Simulation summary

With GGA-PBEsol, we obtain for the [010]-oriented step edge on the (100) face of Rh in Fm-3m, No. 225 (unreconstructed, one layer high, from the vicinal (501) surface with terraces 9.4 Å wide, for the Rh atom with 6 neighbours within 3.20 Å) a displacement Δz from the ideal bulk site along the outward normal of the vicinal surface of -0.14 Å, a mean bond strain with respect to the bulk crystal of -2.7 % and a mean energy of the filled d states (E_F set to zero) of -2.17 eV.
Calculations on the [11-2]-oriented open step edge on the (111) face of NiSi2 (fluorite structure, unreconstructed, terrace ending in a whole Si-Ni-Si layer, one layer high, from the vicinal (021) surface with terraces 3.8 Å wide, second lowest-energy edge termination in PBEsol at midway chemical potentials, whose least coordinated atom is Ni with 4 neighbours, with 1 fewer Si atom per period than the crystal and its terraces would have, mean over the Si atoms with 7 neighbours within 2.80 Å) with GGA-PBEsol yield a displacement Δz from the ideal bulk site along the outward normal of the vicinal surface of -0.08 Å and a mean bond strain with respect to the bulk crystal of -0.8 %.
With r²SCAN, we obtain for a Cu(3 1 1) slab in Fm-3m, No. 225 (16.2 Å slab, relaxed in the 1×1 cell, cut between atomic planes 1.08 Å apart, for the Cu atom 0.93 Å below the outermost atom) a vertical shift from the bulk lattice site (positive towards the vacuum) of 0.03 Å, a lateral displacement relative to the bulk-terminated position of 0.00 Å, a Bader effective charge Q of 0.00 e and a minimum Cu-Cu distance of 2.468 Å.
With GGA-PBEsol, we obtain for the step running along [-12-10] that results from misorientation towards (0001) on the (10-11) surface of Ru in P63/mmc, No. 194 (unreconstructed, terrace ending in a close pair of planes, one layer high, from the vicinal (30-34) surface with terraces 15.6 Å wide, lowest-energy edge termination in PBEsol, whose least coordinated atom is Ru with 7 neighbours, mean over the Ru atoms with 8 neighbours within 3.15 Å) a displacement Δz from the ideal bulk site along the outward normal of the vicinal surface of -0.10 Å, a mean bond strain with respect to the bulk crystal of -1.5 % and a mean energy of the filled d states (E_F set to zero) of -2.62 eV.
With GGA-PBEsol, we obtain for the [1-11]-oriented step edge on the (110) face of NiAl in Pm-3m, No. 221 (unreconstructed, one layer high, from the vicinal (5 4 -1) surface with terraces 10.5 Å wide, mean over the Ni atoms with 10 neighbours within 2.98 Å) a displacement Δz from the ideal bulk site along the outward normal of the vicinal surface of -0.12 Å, a mean bond strain with respect to the bulk crystal of -1.8 % and a mean energy of the filled d states (E_F set to zero) of -1.99 eV.
With GGA-PBEsol, we obtain for the step along [1-10] on the (110) surface of MoSi2 (C11b structure, unreconstructed, one layer high, from the vicinal (1 1 -1) surface with terraces 7.8 Å wide, second lowest-energy edge termination in PBEsol at midway chemical potentials, whose least coordinated atom is Si with 5 neighbours, stoichiometric, mean over the Si atoms with 8 neighbours within 3.13 Å) a displacement Δz from the ideal bulk site along the outward normal of the vicinal surface of -0.05 Å and a mean bond strain with respect to the bulk crystal of -0.9 %.
Calculations on the A step (close-packed, with a square microfacet) on the (111) surface of CoSi2 (fluorite structure, unreconstructed, terrace ending in a whole Si-Co-Si layer, one layer high, from the vicinal (335) surface with terraces 11.9 Å wide, lowest-energy edge termination in PBEsol at midway chemical potentials, whose least coordinated atom is Si with 5 neighbours, with 1 more Si atom per period than the crystal and its terraces would have, mean over the Si atoms with 6 neighbours within 2.76 Å) with GGA-PBEsol yield a displacement Δz from the ideal bulk site along the outward normal of the vicinal surface of -0.09 Å and a mean bond strain with respect to the bulk crystal of -1.6 %.
Calculations on the B step (close-packed, with a triangular microfacet) on the N-ended (111) surface of TiN in Fm-3m (unreconstructed, one layer high, from the vicinal (221) surface with terraces 8.6 Å wide, second lowest-energy edge termination in PBEsol at midway chemical potentials, whose least coordinated atom is N with 2 neighbours, with 0.33 more N atoms per period than the crystal and its terraces would have, mean over the N atoms with 3 neighbours within 2.53 Å) with GGA-PBEsol yield a displacement Δz from the ideal bulk site along the outward normal of the vicinal surface of -0.18 Å and a mean bond strain with respect to the bulk crystal of -9.2 %.
Calculations on the [1-11]-oriented step edge on the (110) face of Mo in Im-3m, No. 229 (unreconstructed, one layer high, from the vicinal (3 2 -1) surface with terraces 6.4 Å wide, for the Mo atom with 10 neighbours within 3.25 Å) with GGA-PBEsol yield a displacement Δz from the ideal bulk site along the outward normal of the vicinal surface of -0.09 Å, a mean bond strain with respect to the bulk crystal of -1.7 % and a mean energy of the filled d states (E_F set to zero) of -2.39 eV.
With r²SCAN, we obtain for an Al(3 1 1) slab in Fm-3m, No. 225 (15.6 Å slab, relaxed in the 1×1 cell, cut between atomic planes 1.20 Å apart, for the Al atom 2.38 Å below the outermost atom) a vertical shift from the bulk lattice site (positive towards the vacuum) of -0.06 Å, a lateral displacement relative to the bulk-terminated position of 0.01 Å, a Bader effective charge Q of -0.05 e and a minimum Al-Al distance of 2.78 Å.
Calculations on the [1-10]-oriented step edge on the (110) face of RuAl in Pm-3m, No. 221 (unreconstructed, one layer high, from the vicinal (3 3 -1) surface with terraces 8.9 Å wide, second lowest-energy edge termination in PBEsol at midway chemical potentials, whose least coordinated atom is Ru with 7 neighbours, with 0.5 fewer Al atoms per period than the crystal and its terraces would have, for the Ru atom with 13 neighbours within 3.09 Å) with GGA-PBEsol yield a displacement Δz from the ideal bulk site along the outward normal of the vicinal surface of 0.29 Å, a mean bond strain with respect to the bulk crystal of 1.4 % and a mean energy of the filled d states (E_F set to zero) of -2.41 eV.
Calculations on the (101) surface of WSi2 in I4/mmm (C11b structure, 17.8 Å slab, relaxed in the 1×1 cell, cut between atomic planes 0.98 Å apart, with Si outermost on both sides, for the Si atom 1.83 Å below the outermost atom) with r²SCAN yield a vertical shift from the bulk lattice site (positive towards the vacuum) of 0.05 Å, a lateral displacement relative to the bulk-terminated position of 0.04 Å, a Bader effective charge Q of -0.07 e and a minimum Si-Si distance of 2.523 Å.
Calculations on the open step along [11-2] on the (111) surface of Ir in Fm-3m (unreconstructed, one layer high, from the vicinal (243) surface with terraces 8.1 Å wide, for the Ir atom with 10 neighbours within 3.25 Å) with GGA-PBEsol yield a displacement Δz from the ideal bulk site along the outward normal of the vicinal surface of 0.04 Å, a mean bond strain with respect to the bulk crystal of 0.0 % and a mean energy of the filled d states (E_F set to zero) of -3.32 eV.